We ran HSE06 on r²SCAN geometries on an In atom (bonded to 5 O; 3.54 Å from the defect) at an O vacancy holding one H (charge -1; as H on metal; the missing O was bonded to 1 In, 1 Ga and 2 Zn; nearest metals In at 1.9 Å, Ga at 1.9 Å, Zn at 2.4 Å, Zn at 2.4 Å and Zn at 3.4 Å) in amorphous In-Ga-Zn-O (In:Ga:Zn = 2:1:3) (remark: such values missed their lab check, which had only other elements; a learned potential made the glass; it may ionize in a larger cell; metals trap two of the electrons, and in HSE06 such forms are almost never as stable as charge +1) and found that its ¹¹⁵In quadrupolar coupling constant C_Q is -315 MHz.
We ran r²SCAN on r²SCAN+rVV10 geometries on a C atom (bonded to 2 C and N) of intact adsorbed aniline on HfO2(-111) (monoclinic, hydroxylated, 2.3 terminal OH nm⁻² + 2.3 bridging OH nm⁻²) (coverage 0.76 per nm²) and found that its Bader effective charge of carbon in the ground state is 0.29 e, its Bader charge on C in the core-hole state, including the charge of the hole is -0.86 e and its core-hole-induced increase in the adsorbate's Bader electron count (overestimates CT) is 0.11.
We ran r²SCAN on r²SCAN+rVV10 geometries on reacted BuSH (split into C4H9S (on Mo) and H (on Mo)) on Mo(110)-(2×1) with 0.5 ML of O in threefold hollow sites (coverage 0.89 per nm²) (remark: other products may be lower) and found that its Φ (with adsorbate) is 4.36 eV.
We ran LDA on rutile TiO2 with 2 Al for Ti and 1 O vacancy in 16 formula units (lowest arrangement found, (110) film clamped to the lattice of IrO2, space group Cm, the ideal rutile cell's axes a ≤ b, single domain at 0 K and fixed strain) (remark: the same calculation in r2SCAN+rVV10 missed its lab check; the rutile cell can't hold a distortion that may lower it; for one orientation of the dopants; the cell is polar, so this may be a frozen ferroelectric's response; r2SCAN+rVV10 missed a lab check of how strain shifts anatase's soft mode; undoped rutile TiO2 comes out much too soft) and found that its out-of-plane induced polarization at 1 MV/cm (softer sense) is 4.16 μC cm⁻² and its energy-storage density W at 1 MV/cm normal to the film in the softer sense is 2.07 J/cm³.
We ran r²SCAN on a Ga atom (bonded to 5 O; 3.54 Å from the defect) at interstitial H (charge -1; as H on metal; nearest metals Zn at 1.6 Å, Zn at 1.7 Å, Zn at 2.4 Å, Zn at 2.8 Å and Ga at 3.5 Å) in amorphous oxide of Ga and Zn in the atomic ratio 2:1 (remark: not checked against measurements; a learned potential made the glass; usually not the lowest form at this charge; includes a lasting rearrangement of the glass; without the cell's charged background, about 0.2 eV higher per unit of positive charge; with the core hole its sign may differ) and found that its initial-state contribution to the Ga 1s binding energy shift from the average over Ga atoms in the defect-free film is -0.54 eV and its defect-induced initial-state shift in the Ga 1s binding energy of the same atom is -0.11 eV.
When missing O atom near the interface of amorphous ZrO2 with amorphous SiO2 (0.8 Å into the amorphous SiO2 from interface 1, total charge +1, reaction: H in the O vacancy → the vacancy + H on a nearby anion) is calculated with r²SCAN + transition-state theory with a kT/h prefactor (remark: one path at one site in one model; not checked against measurements), the log10 of the forward rate constant (s⁻¹) from the ZPE-corrected barrier at 125 °C is 0.3, the log10 of the forward rate constant (s⁻¹) from the ZPE-corrected barrier at 400 °C is 5.7, the log10(k_reverse [s⁻¹]) at 125 °C, incl. ZPE is -6.0 and the log10(k_reverse [s⁻¹]) at 400 °C, incl. ZPE is 2.0.
We ran r²SCAN+rVV10 on one Cl2 molecule in Si36N22C28H54 model of a-SiCN:H at 39 at% H (at one cell's lowest site, centred 2.85 Å from the nearest atom of the undisturbed glass, closest contact Cl to H 2.44 Å) (remark: not checked against measurements; the glass is a bond-switching model; for the intact gas, which may also react with the glass) and found that its E_sol (vs. free gas, < 0 if bound) is -0.48 eV and its zero-point energy correction to the solution energy is 0.02 eV.
When O_i–Sn_Si in alpha-quartz silica (charge +2, spin 1, about C1 symmetry, nucleus: Sn with 5 O at 1.88 to 2.39 Å, part of the defect, 3.42 Å from the atom with the most spin) is calculated with PBEsol on HSE06 geometries, the ∫(ρ↑ − ρ↓) dV over the atom's Voronoi cell is 0.000 electrons.